bixbyite indium sesquioxide (Ia3̄, no. 206), (Si_In–Hf_In) defect complex
functional: PBE0
binding energy (positive if they attract) (Hf_In(+1) + Si_In(+1) → Hf_In–Si_In(+2)): -0.06 eV